Simulation summary

r2SCAN run on calcite CaCO3 (R-3c, #167) finished: electronic permittivity = 2.63, ionic permittivity = 5.83, refractive index = 1.62, birefringence = 0.171, reflectance below the gap = 0.056, electronic polarisability = 5.14 Å³ per formula unit; vs observed: electronic permittivity = 2.182 (calcite, along c, extrapolated from visible refractive index, refractive index dispersion), refractive index = 1.58 (powder, average over orientations), size of the birefringence = 0.172 (calcite, at 589 nm)
r2SCAN run on Ge(TeO3)2 (P21/c), at 600 K finished: lattice thermal conductivity (a) = 5.2 W/(m K), lattice thermal conductivity (b) = 2.2 W/(m K), lattice thermal conductivity (c) = 3.5 W/(m K)
r²SCAN+rVV10 run on CuIn5Se4S4 (P-42m, #111), at 600 K finished: median free path (heat carriers) = 26 nm, median speed (heat carriers) = 1.8 km/s, median lifetime (heat carriers) = 15 ps
r2SCAN run on TiAuAl (F-43m, #216), at 600 K finished: frequency below which heat is carried in 100 nm grains (50%) = 76 cm-1, frequency below which heat is carried in 100 nm grains (90%) = 245 cm-1
HSE06 with spin–orbit coupling run on NbV3O10 (P-4m2, #115), electron transport finished: highest power factor over relaxation time (300 K) = 14 ×10¹⁰ W/(m K² s), highest power factor over relaxation time (600 K) = 26 ×10¹⁰ W/(m K² s), highest power factor over relaxation time (900 K) = 35 ×10¹⁰ W/(m K² s)
r²SCAN with spin–orbit coupling run on 3R-ZrCl2 (R3m), holes (remark: The undoped crystal's own electrons and holes change the coefficient by 10 μV/K or more up to 10¹⁸ per cm³ at 900 K, and the second set's often at heavier doping and lower temperature too. Those values hang on the gap, and on giving electrons and holes the same relaxation time. r2SCAN usually makes a gap too narrow. HSE06 gives these bands a gap of 1.36 eV) finished: Seebeck coefficient at 600 K (doping 1e+18 per cm³) = 657 μV/K, Seebeck coefficient at 600 K (doping 1e+19 per cm³) = 460 μV/K, Seebeck coefficient at 600 K (doping 1e+20 per cm³) = 263 μV/K, Seebeck coefficient at 600 K (doping 1e+21 per cm³) = 84 μV/K
HSE06 run on PdF4 (Fdd2, #43), Pd 3d5/2 XPS peak finished: binding energy from the valence band top = 336.49 eV
r2SCAN run on La2Cu2O5 (C2/m, #12) finished: isochoric specific heat at 298 K = 0.389 J/(g K)